When Y2ZnGa3 in Imm2 is calculated with r²SCAN, the states at the Fermi level is 0.49 per eV per atom. When BiMoTi in Cmcm is calculated with r2SCAN+rVV10, the states at the Fermi level is 0.94 per eV per atom. When La6Bi2SbSe3 in C2/m is calculated with r2SCAN+rVV10, the states at the Fermi level is 0.46 per eV per atom. When AgNiSr$_{2}$As$_{2}$ in P-6m2 is calculated with r²SCAN, the states at the Fermi level is 0.51 per eV per atom. When Ni3Pd2Pt6 in P-1 is calculated with r²SCAN, the states at the Fermi level is 0.88 per eV per atom. We ran r²SCAN on Ga$_{12}$CuY$_{4}$ in Im-3m and found that its states at the Fermi level is 0.43 per eV per atom. When CaYRh2As2 in P-3m1 is calculated with r²SCAN, the states at the Fermi level is 0.87 per eV per atom. We ran r²SCAN on ZrTiCoPd in P4mm and found that its states at the Fermi level is 0.58 per eV per atom. When Tl3AsPo3 in R3m is calculated with r2SCAN+rVV10, the states at the Fermi level is 0.039 per eV per atom. When IrMn$_{4}$Ta in F-43m is calculated with r²SCAN, the states at the Fermi level is 0.60 per eV per atom. When Pd4PtCu3 in Pmma is calculated with r²SCAN, the states at the Fermi level is 0.67 per eV per atom. When La$_{4}$SiAs$_{2}$S in P2/m is calculated with r2SCAN+rVV10, the states at the Fermi level is 0.13 per eV per atom. We ran r²SCAN on Zr$_{6}$C$_{3}$O$_{2}$ in C2/m and found that its states at the Fermi level is 0.27 per eV per atom. We ran r²SCAN on AlIr$_{2}$Mg in Fm-3m and found that its states at the Fermi level is 0.23 per eV per atom. We ran r²SCAN on Ga$_{5}$Ba$_{2}$Ge$_{3}$ in P-4m2 and found that its states at the Fermi level is 0.25 per eV per atom. When NiMnLaGe$_{2}$ in I-4m2 is calculated with r²SCAN, the states at the Fermi level is 0.36 per eV per atom. When La2Au2Sn in P4/mbm is calculated with r²SCAN, the states at the Fermi level is 0.50 per eV per atom. We ran r²SCAN on Ga$_{2}$AuCa$_{3}$ in Cmmm and found that its states at the Fermi level is 0.49 per eV per atom. We ran r²SCAN on Fe$_{2}$ZrCP in Cmcm and found that its states at the Fermi level is 0.53 per eV per atom. We ran r²SCAN on Ga$_{2}$Au$_{3}$Cu$_{4}$ in C2/m and found that its states at the Fermi level is 0.26 per eV per atom. We ran r²SCAN on IrNiSi$_{2}$ in Pmm2 and found that its states at the Fermi level is 0.29 per eV per atom. When InMg$_{4}$La$_{15}$ in P4/mmm is calculated with r²SCAN, the states at the Fermi level is 1.24 per eV per atom. We ran r²SCAN on BaMg3Ga in P21/m and found that its states at the Fermi level is 0.54 per eV per atom. When Ag$_{2}$Pd$_{9}$Sb in P4/mmm is calculated with r²SCAN, the states at the Fermi level is 0.68 per eV per atom. When CuV$_{2}$Ti in P4mm is calculated with r²SCAN, the states at the Fermi level is 0.96 per eV per atom. We ran r²SCAN on GaRh$_{4}$Mg$_{2}$Si in P4/mmm and found that its states at the Fermi level is 0.19 per eV per atom. We ran r²SCAN on FeMn$_{2}$TaC in P4/mmm and found that its states at the Fermi level is 0.33 per eV per atom. When Ru3Rh2Pt in C2/m is calculated with r²SCAN, the states at the Fermi level is 1.06 per eV per atom. We ran r²SCAN on SnCuLa$_{2}$S$_{5}$ in Cmc2$_{1}$ and found that its states at the Fermi level is 0.29 per eV per atom. We ran r2SCAN+rVV10 on Rb2TlTeSe in P21/m and found that its states at the Fermi level is 0.12 per eV per atom. When Sn$_{4}$PtBa in Cmcm is calculated with r²SCAN, the states at the Fermi level is 0.46 per eV per atom. When LaNi3GaB in P6/mmm is calculated with r²SCAN, the states at the Fermi level is 0.62 per eV per atom.